First-principles data

| Crystal | Space group | System | Functional | Calculated band gap [eV] |
|---|---|---|---|---|
| TaMo3Ru10Co2 | I4/mmm | at 5 GPa | N12 | 0.0 |
| C4H12I4N2 | P-1 | P = 3 GPa | BLYP | 1.8 |